formula & symmetry & case & theory & theoretical band gap [eV] \\
\hline
SnSeTe & C2, no. 5 & - & HSEsol & 0.84 \\
V6Mo(100) surface & C2/m, no. 12 & thickness t = 17.8 Å & HSE06 & 0.00 \\